First-principles data

Task: estimate the DFT-r2SCAN result for CeCuGeH (space group P-3m1, trigonal).
Answer: heat of formation -0.6 eV atom⁻¹

Task: estimate the DFT-r2SCAN result for InCmS3 (space group Pmc21).
Answer: heat of formation -1.5 eV atom⁻¹

Q: What does r²SCAN+U give for NiO4PtTl (space group Imma, orthorhombic)?
A: The heat of formation is -0.9 eV atom⁻¹.

Q: What does DFT-r2SCAN give for Ag2CaMg10 (space group Fmmm, orthorhombic)?
A: The heat of formation is -0.1 eV atom⁻¹.

Q: What does r²SCAN+U give for MnO8P2Sr (space group P-3, trigonal)?
A: The heat of formation is -2.6 eV atom⁻¹.

Task: estimate the DFT-r2SCAN result for IrP2Ti6 (space group P-62m, hexagonal).
Answer: heat of formation -0.9 eV atom⁻¹

Q: What does r²SCAN+U+rVV10 give for RbFeRuCl6 (space group C2)?
A: The heat of formation is -1.2 eV atom⁻¹.

Q: What does DFT-r2SCAN give for GeNa2S4Te (space group I-4, tetragonal)?
A: The heat of formation is -0.7 eV atom⁻¹.

Q: What does DFT-r2SCAN give for Ir2MnNi6 (space group P-1, triclinic)?
A: The heat of formation is -0.1 eV atom⁻¹.

Task: estimate the r²SCAN+rVV10 result for C2O2Cl4 (space group P21/c).
Answer: heat of formation -0.6 eV atom⁻¹

Q: What does r²SCAN+rVV10 give for C34H38N4O2 (space group P-1, triclinic)?
A: The heat of formation is -0.1 eV atom⁻¹.

Task: estimate the r²SCAN+U result for F9InTl3V2 (space group C2/m, monoclinic).
Answer: heat of formation -2.5 eV atom⁻¹

Task: estimate the DFT-r2SCAN result for B3C4Tm4 (space group P-1, triclinic).
Answer: heat of formation -0.7 eV atom⁻¹

Task: estimate the DFT-r2SCAN result for Hf2FeAs2 (space group P63/mmc).
Answer: heat of formation -0.7 eV atom⁻¹

Task: estimate the DFT-r2SCAN result for Au2ZnAl2 (space group Pmmn).
Answer: heat of formation -0.4 eV atom⁻¹

Task: estimate the r²SCAN+U result for NaAc2WO6 (space group R-3).
Answer: heat of formation -3.0 eV atom⁻¹

Q: What does DFT-r2SCAN give for HfNZr2 (space group R-3m, rhombohedral)?
A: The heat of formation is -1.0 eV atom⁻¹.

Q: What does r²SCAN+U give for Ba3Fe2TiO9 (space group P-3m1)?
A: The heat of formation is -2.6 eV atom⁻¹.

Q: What does DFT-r2SCAN give for La2PdRh4Sn3 (space group P-4m2, tetragonal)?
A: The heat of formation is -0.7 eV atom⁻¹.

Q: What does DFT-r2SCAN give for Ba2Pd6SbTe (space group C2/m, monoclinic)?
A: The heat of formation is -0.7 eV atom⁻¹.

Q: What does r²SCAN+rVV10 give for Ag2BaHfSe4 (space group I222, orthorhombic)?
A: The heat of formation is -1.2 eV atom⁻¹.

Task: estimate the r²SCAN+rVV10 result for C20H13IO2S (space group P-1, triclinic).
Answer: heat of formation 0.0 eV atom⁻¹

Task: estimate the DFT-r2SCAN result for Ba6Mn5OS15 (space group C222_1, orthorhombic).
Answer: heat of formation -1.6 eV atom⁻¹

Q: What does DFT-r2SCAN give for La5Mg6Sr (space group Immm, orthorhombic)?
A: The heat of formation is -0.1 eV atom⁻¹.

Q: What does DFT-r2SCAN give for LaCoGe2 (space group Cmmm)?
A: The heat of formation is -0.6 eV atom⁻¹.

Task: estimate the DFT-r2SCAN result for GePt5 (space group C2/m, monoclinic).
Answer: heat of formation -0.1 eV atom⁻¹

Task: estimate the r²SCAN+U result for F5FeKORb2 (space group I4mm, tetragonal).
Answer: heat of formation -2.6 eV atom⁻¹

Q: What does DFT-r2SCAN give for Al3GeLa2Zn4 (space group P-4m2, tetragonal)?
A: The heat of formation is -0.5 eV atom⁻¹.

Q: What does r²SCAN+rVV10 give for AgBr4CaCs (space group P2_1/m, monoclinic)?
A: The heat of formation is -1.7 eV atom⁻¹.

Q: What does r²SCAN+rVV10 give for C6H12CuN2O4 (space group P2_1/c, monoclinic)?
A: The heat of formation is -0.5 eV atom⁻¹.

Task: estimate the DFT-r2SCAN result for Co2Hf2Si (space group Cmmm, orthorhombic).
Answer: heat of formation -0.4 eV atom⁻¹

Task: estimate the DFT-r2SCAN result for La3Au8Ge3 (space group C2/m).
Answer: heat of formation -0.7 eV atom⁻¹